Q: What does HSEsol+SOC give for CuBiOTe (P4/nmm, #129) (-0.75% uniaxial strain along [100])?
A: The V/N is 18.8 Å³/atom.

Task: estimate the r2SCAN result for HfNi₂P₂ (hafnium nickel phosphide) (I4/mmm, #139).
Answer: ΔEf -0.80 eV atom⁻¹

Q: What does PBEsol+D3 give for Te (P3121) (-0.5% uniaxial strain along [0001]) (remark: doubtful: it relaxed to a cell whose proportions differ from the given one's by over 8%)?
A: The theoretical energy band gap is 0.00 eV.
In experiments on unstrained Te (P3121), the band gap is 0.33 eV (0 K).

Q: What does mTASK give for Lu₂S₂Se (Immm, #71) (remark: doubtful)?
A: The directionally averaged hole effective mass (harmonic mean) is 0.447 m₀.

Q: What does HSE06 give for B2 ZnMn (Pm-3m)?
A: The theoretical energy band gap is 0.00 eV.

Q: What does r²SCAN+D3(BJ) give for ScBi₂AsSe₄Te₂ (Cm, #8)?
A: The V/N is 28.2 Å³/atom.

Q: What does r²SCAN0 give for K₃SbTe₄ (I4̄3m, #217)?
A: The theoretical minimum vertical band gap is 1.899 eV.

Task: estimate the HSE06 result for Pb₅SnTe₆ (lead tin telluride) (C2/m, #12) (+0.75% biaxial strain in the (100) plane).
Answer: lowest Γ-point phonon frequency excluding acoustic modes (imaginary reported as negative) -27.90 1/cm